* RhAl2 [P-62m]: r2SCAN average DOS within approximately ±0.4 eV of the Fermi level 0.274 states/eV per atom
* H2MnAsO5 [C2/c]: LDA (remark: not the ground state) highest spin magnetic moment among all atomic sites 3.540 μB
* YSi2 [P6/mmm], (10-11) surface, 15.7 Å film: r2SCAN average nearest-neighbor distance 2.572 angstrom, geometric slab thickness excluding atomic radii 14.26 angstrom, shortest interatomic distance d$_{min}$ 2.348 angstrom
* Pb5Sn2S5Se2 [Cm], Bi substituting for Pb (site 1 of 5), 1 in 15: r2SCAN calculated widest band gap in the vicinity of the Fermi level 0.300 eV, calculated gap between the highest occupied and lowest unoccupied levels 0.000 eV